According to r2SCAN+D3(BJ), neutral interstitial vanadium in monoclinic PtV$_2$Se$_6$ (C2/m) (pure-element reservoirs, 27-atom supercell) has a formation enthalpy of -1.61 eV.
According to vdW-DF3-opt2, orthorhombic BaSrHfS$_4$ (Cmmm) (remark: doubtful: it includes the strain energy of another functional's geometry) has a formation energy of -2.06 eV per atom.
At the r2SCAN level, a sheet of SnSe shows a calculated largest spacing between adjacent energy levels near the Fermi level of 1.214 eV and a calculated occupied-unoccupied gap of 1.214 eV.
According to BEEF-vdW, a (10-10) slab of hexagonal La$_3$Pt$_2$NiSn$_3$ (P-62m) (19.7 Å thick film) has an average DOS within approximately ±0.2 eV of the Fermi level of 0.465 states/eV per atom.
At the PBEsol level, orthorhombic ordered Cd$_{0.8}$Zn$_{0.2}$S (Imm2) shows a calculated direct band gap of 1.119 eV.
According to r2SCAN, a (110) slab of tetragonal Hf$_4$MoPd (P4/mmm) (9.4 Å thick film) has a work function Φ of 4.28 eV.
At the r2SCAN+D3(BJ)+SOC level, the (11-20) surface of HfAuZn4 (P6/mmm) (6.4 Å film) shows a work function Φ of 4.56 eV.
According to SG4, Cs2AgCuBr6 (I4/mmm) has a R(589 nm) of 15.68 %, a real part of the complex refractive index at 589 nm of 1.297, an imaginary part of the refractive index at 589 nm of 0.936, a real part of the complex refractive index at 193 nm of 2.199 and an imaginary part of the refractive index at 193 nm of 0.659.